First-principles data

Q: What does PBEsol give for Na4Pt2S2TeSe in Cm?
A: The volume is 22 Å³ per atom.

Task: estimate the PBEsol result for monoclinic MgSn2HgTe4 in P2/m.
Answer: formation energy -0.4 eV per atom

Q: What does PBEsol give for monoclinic CdMg3ZnS2Te3 in Cm (remark: doubtful)?
A: The static dielectric constant is 9.

Q: What does PBEsol give for rhombohedral CuGePTe in R3m?
A: The density of states within about 0.2 eV of the Fermi level is 0.325 states/eV per atom, the mean Fermi velocity is 4.477 10⁵ m/s, the shear modulus (Hill average) is 14.66 GPa, the Young's modulus (Hill average) is 41.04 GPa, the elastic constant C11 is 80.95 GPa and the elastic constant C12 is 69.83 GPa.

Q: What does HSE06 give for monoclinic AcCuF6 in C2/m (at a pressure of 7.5 GPa)?
A: The volume is 12 Å³ per atom.

Q: What does r²SCAN give for CsCl-type CoFe?
A: The density of states within about 0.2 eV of the Fermi level is 0.339 states/eV per atom, the mean Fermi velocity is 6.722 10⁵ m/s, the spin polarisation near the Fermi level is -23.89 % and the largest spin moment on one atom is 3.095 μB.
In experiments on it, the ordered moment is 2.8 μB (for Fe, ordered alloy, approximate, neutron diffraction and magnetization).

Task: estimate the PBEsol result for tetragonal CsNaLiTaS4 in I-4.
Answer: mean electronic relative permittivity 4.212, long-wavelength refractive index (mean over directions) 2.052 and birefringence (extraordinary less ordinary index) 0.047

Q: What does PBEsol give for NaH2SI in Pmma?
A: The lowest optical phonon at the zone centre (negative if imaginary) is 41.42 cm⁻¹, the mean electronic relative permittivity is 3.245 and the long-wavelength refractive index (mean over directions) is 1.802.